According to PET-OMAD-S (machine-learned potential), SnSi$_{3}$ (R3m, #160) (+0.5% uniaxial strain along [11-20]) has a cell volume per atom of 23.3 A^3/atom.

According to PBE+D3(BJ), PtHfS$_{2}$Se$_{2}$ (P2/m, #10) has a hole conductivity effective mass (directional harmonic mean) of 0.508 m0, an arithmetic mean of the Voigt and Reuss shear moduli of 21.77 GPa, a Young's modulus E in the Hill approximation of 54.85 GPa and a ν$_{VRH}$ of 0.260.

At the DFT-LDA level, Pb$_{5}$Ge$_{11}$ (P3m1, #156) (+2% biaxial strain in the (0001) plane) shows a density of states N(E) averaged over approximately E$_{F}$ ± 0.4 eV of 0.209 states/eV per atom.

According to r²SCAN, TiSiO$_{4}$ (C2, #5) has a hole conductivity effective mass (directional harmonic mean) of 2.162 m0.